DFT results

r2SCAN meta-GGA predicts that a (011)-oriented AgTe<sub>5</sub> surface (Cmcm, orthorhombic) (remark: perhaps lowered by a distortion) has a surface energy of 0.20 J/m².

r2SCAN meta-GGA gives a (201)-oriented L10 IrMn surface (P4/mmm, tetragonal) a surface energy of 2.62 J/m².

r2SCAN meta-GGA gives a (10-10)-oriented Mo<sub>4</sub>Ta<sub>3</sub>Ti<sub>2</sub> surface (P-3m1, trigonal) a surface energy of 2.86 J/m².

r²SCAN+rVV10 gives a (100)-oriented InSeTe<sub>2</sub> surface (P2<sub>1</sub>/m, monoclinic) a surface energy of 0.35 J/m².